DFT results

Formula  Case  Theory  Remark  Result
the reaction CH3CH2OH* → CH3CH2O* + H* on Ir(111) precovered with 2.9 CH2CHCH2 per nm²  1.03 nm² cell  rev-vdW-DF2  this method missed its lab check on clean surfaces' barriers  barrier height from the adsorbed reactant to the transition state 0.63 eV
CH3CH(CH3)NCHCH3(ads) → CH3CH(CH3)NCCH3(ads) + H(ads) on Al-terminated NiAl(100)  -  optB88-vdW//rev-vdW-DF2  the same calculation in rev-vdW-DF2 missed its lab check  barrier height from the adsorbed reactant to the transition state 0.49 eV; ETS relative to the gas-phase reactant -2.05 eV
the reaction CNH2* → CNH* + H* on Al/Ru-terminated RuAl(110)  -  rev-vdW-DF2  this method missed its lab check  barrier height from the adsorbed reactant to the transition state 1.33 eV
HCOOH* dissociation to CHOH* + O* on Br/Mo(321) with 6.3 Br atoms/nm²  1.11 nm² surface supercell  rev-vdW-DF2  this method missed its lab check on clean surfaces' barriers  barrier height from the adsorbed reactant to the transition state 0.36 eV; reverse activation barrier from the separately adsorbed products 1.60 eV; change in transition-state energy from the clean surface, with both energies relative to the gas 0.82 eV
reaction RuCp2* → Ru(Cp)* + (Cp)* on Ru(10-15) precovered with 11.8 H per nm²  1.69 nm² surface supercell  optB88-vdW//rev-vdW-DF2  the same calculation in rev-vdW-DF2 missed its lab check on clean surfaces' barriers; an adsorbate's ring lies on the surface, and has nearly left its metal  barrier height from the adsorbed reactant to the transition state 0.08 eV
the reaction SiHCl3* → SiHCl2* + Cl* on Si-terminated tetragonal MoSi2(112) precovered with 8.1 CO per nm²  1.24 nm² cell  RPBE//rev-vdW-DF2  the surface itself rearranges; the layer rearranges into a lower form than its reference; an adsorbed state may be short-lived; the layer has a lower arrangement that the search missed; the barrier may be too high, as the path starts above the reactants' lowest state; counts from the reactant's rearranged layer; the top may be too high, as its layer is in a higher form than the reactant's; may include a further rebuilding of the surface; a lower path, on which other bonds change too, may exist; the reactant is unbound in this method, so this means little  barrier height from the adsorbed reactant to the transition state 1.28 eV
Si3H8* → SiH3SiH2SiH2* + H* over Si-terminated tetragonal WSi2(112) in the presence of 9.6 CO per nm²  1.24 nm² surface supercell  rev-vdW-DF2  this method missed its lab check on clean surfaces' barriers; the surface itself rearranges; the layer rearranges into a lower form than its reference; the layer has a lower arrangement that the search missed; counts from the reactant's rearranged layer; the top may be too high, as its layer is in a higher form than the reactant's; the search may have missed a lower arrangement of the layer; may include a further rebuilding of the surface; the layer is metastable; only an estimate, as no saddle converged; the top lies below the separated reactants or products  barrier height from the adsorbed reactant to the transition state 1.09 eV
the reaction Rh(CH3)(CO)2* → Rh(CO)2* + CH3* on Rh(100)  -  optB88-vdW//rev-vdW-DF2  the same calculation in rev-vdW-DF2 missed its lab check  barrier height from the adsorbed reactant to the transition state 0.03 eV